| Compound | Symmetry | Case | Theory | Result |
|---|---|---|---|---|
| K2Te3 | Pnma | temperature: 600, bands: hse06, carriers: electrons, doping: 19 | AMSET without the carriers' screening of phonons (r2SCAN's bands fitted to HSE06's, with spin-orbit coupling) | thermoelectric power from AMSET for 10¹⁹ electrons/cm³ at 600 K -403 μV K⁻¹; n-type PF_max at 600 K calculated with AMSET 11.7 μW/(cm K²); (S²σ)_max along the best-performing axis (n-type, T = 600 K, AMSET) 28.1 μW/(cm K²); ratio of the maximum n-type power factor along the best axis to the worst-axis power factor at the same carrier concentration (AMSET, 600 K) 403.9; peak dimensionless figure of merit for electron carriers at 600 K with an assumed phonon thermal conductivity κ_ph 0.54 |
| Ag2GaBTe4 | I-4, #82 | - | AMSET without the carriers' screening of phonons (r2SCAN's bands fitted to HSE06's, with spin-orbit coupling) | thermoelectric power from AMSET for 10¹⁹ electrons/cm³ at 600 K -212 μV K⁻¹; Fröhlich scattering rate for electrons in the pristine material at 600 K 27.9 per ps; fraction of electron scattering due to polar phonons in the pure crystal at 600 K 83 %; σ (AMSET, n_e = 10¹⁹ cm⁻³, T = 600 K) 237 S/cm |
| Zn2GaO2N | Cmc21, #36 | temperature: 600, bands: hse06, carriers: electrons, doping: 19 | AMSET without the carriers' screening of phonons (r2SCAN's bands fitted to HSE06's, with spin-orbit coupling) | thermoelectric power from AMSET for 10¹⁹ electrons/cm³ at 600 K -185 μV K⁻¹; n-type PF_max at 600 K calculated with AMSET 2.9 μW/(cm K²); (S²σ)_max along the best-performing axis (n-type, T = 600 K, AMSET) 3.0 μW/(cm K²); ratio of the maximum n-type power factor along the best axis to the worst-axis power factor at the same carrier concentration (AMSET, 600 K) 1.1; peak dimensionless figure of merit for electron carriers at 600 K with an assumed phonon thermal conductivity κ_ph 0.15 |
| Mg2ZnS3 | Cmc21, #36 | temperature: 600, bands: hse06, carriers: electrons, doping: 19 | AMSET without the carriers' screening of phonons (r2SCAN's bands fitted to HSE06's, with spin-orbit coupling) | thermoelectric power from AMSET for 10¹⁹ electrons/cm³ at 600 K -210 μV K⁻¹; n-type PF_max at 600 K calculated with AMSET 2.9 μW/(cm K²); (S²σ)_max along the best-performing axis (n-type, T = 600 K, AMSET) 3.1 μW/(cm K²); ratio of the maximum n-type power factor along the best axis to the worst-axis power factor at the same carrier concentration (AMSET, 600 K) 1.1; peak dimensionless figure of merit for electron carriers at 600 K with an assumed phonon thermal conductivity κ_ph 0.15 |